First-principles data

Hf3TiAuZn (Cm) by WC (remark: doubtful: it includes the strain energy of another functional's geometry) => enthalpy of mixing ΔH_mix from the C2/m end members Hf4AuZn and Ti4AuZn 6.329 meV atom⁻¹